First-principles data

Crystal & Space group & System & Functional & Remark & Result \\
\hline
MgTe4Zn3 & P3m1 & - & r2SCAN meta-GGA & doubtful & c-axis phonon thermal conductivity κph at room temperature 9.379 W/(m·K) \\
Be3CdS2Se2 & R3m & at the lattice parameters of Be3ZnS2Se2 & DD-r²SCANH & - & theoretical minimum direct band gap 3.142 eV \\
BaGeNi & Pnma & - & WC & doubtful: it includes the strain energy of another functional's geometry & E_form -0.45 eV per atom \\
CoGeHfMn & F-43m & - & r2SCAN meta-GGA & - & average volume per atom 13.3 A^3/atom \\
Cd4Hg2STe5 & P3m1 & - & DFT (PBEsol) & - & elastic tensor component C44 11.95 GPa; Poisson's ratio (Voigt–Reuss–Hill average) 0.356; longitudinal sound velocity vl (polycrystalline) 3.077 km/s; polycrystalline transverse sound velocity 1.453 km/s; Debye temperature (elastic) 152.3 K \\
GePt2SiTi2 & P-4m2 & ε_biax = -2.4% in the (001) plane & SevenNet-l3i5 (machine-learned potential) & - & average volume per atom 17.3 A^3/atom \\
Ba3In2O6 & I4/mmm & uniaxial [110] strain of +2%, laterally clamped & r2SCAN meta-GGA & - & avg. NN distance rNN 2.262 Å; minimum first-shell distance around Ba 2.571 Å; longest center-to-vertex distance in the Ba coordination polyhedron 2.799 Å \\
AgBr4I2Na2Y & P1 & - & r2SCAN meta-GGA & - & one-third of the trace of the high-frequency dielectric tensor 3.428; direction-averaged n(0) 1.851 \\